## Mg2CoGa (P63/mmc)
r²SCAN results
E_f: -0.03 eV atom⁻¹

## Sc4GaSnO (Cmcm)
r²SCAN results
scandium 3d density of states at the Fermi energy per eV per scandium atom: 0.83
gallium 4s density of states at the Fermi energy per eV per gallium atom: 0.007
gallium 4p density of states at the Fermi energy per eV per gallium atom: 0.11
tin 5s density of states at the Fermi energy per eV per tin atom: 0.005
tin 5p density of states at the Fermi energy per eV per tin atom: 0.059
oxygen 2p density of states at the Fermi energy per eV per oxygen atom: 0.019

## SrCuMnTe3 (Cmcm)
r²SCAN+rVV10 results
mean Sr Bader volume: 19.8 Å³
mean Cu Bader volume: 15.0 Å³
mean Mn Bader volume: 13.5 Å³
mean Te Bader volume: 36.4 Å³

## MgRhCuSn (F-43m)
r²SCAN results
atomic volume: 15.7 Å³/atom

## CaGa2O4 (Fd-3m)
r²SCAN results
electron DOS effective mass: 0.32 m₀
NC (300 K): 4.5e+18 cm^-3
CB1–CB2 separation: 2.85 eV
hole mass: 5.3 m₀
hole DOS effective mass: 14 m₀
VB effective density of states at room temperature: 1.3e+21 cm^-3

## K2PbBi2O6 (C2/m)
r²SCAN results
effective mass of holes in the a direction: 1.4 m₀
b-axis hole effective mass: 7.5 m₀
effective hole mass along the ab-plane normal: 25 m₀

## La4RuSn2 (C2/m)
r²SCAN results
44 component of the elastic stiffness tensor in Voigt notation: 31.3 GPa
55 component of the elastic stiffness tensor in Voigt notation: 18.2 GPa
66 component of the elastic stiffness tensor in Voigt notation: 11.7 GPa
15 component of the elastic stiffness tensor in Voigt notation: -2.3 GPa
25 component of the elastic stiffness tensor in Voigt notation: -3.1 GPa
35 component of the elastic stiffness tensor in Voigt notation: -6.1 GPa

## CuMnAu2O6 (C2/c)
r²SCAN+U results
E_f: -0.70 eV atom⁻¹